Calculated properties

r2SCAN+rVV10 gives Hg2NbCl5 (space group I4mm) a d_NN(Nb–Cl) of 2.25 Å and a first-neighbor distance r(Hg–Hg) of 2.79 Å.

r2SCAN predicts that DyIrGe2 (space group Immm) has a d_NN(Ir–Ge) of 2.45 Å, a first-neighbor distance r(Ge–Ge) of 2.46 Å, a d_NN(Dy–Ge) of 2.93 Å and a d_NN(Dy–Ir) of 3.16 Å.

r2SCAN predicts that Ru4Ir5Zn (space group P4/mmm) has a density of states at the Fermi energy including spin-orbit interaction of 0.79 per eV per atom and a cohesive energy per atom with spin-orbit coupling (SOC) of 5.85 eV per atom.

r2SCAN predicts that La2RuPt3Al4 (space group P-4m2) has an average QTAIM charge of La of 1.62 e, an average QTAIM charge of Ru of -1.71 e, an average QTAIM charge of Pt of -2.89 e and an average QTAIM charge of Al of 1.79 e.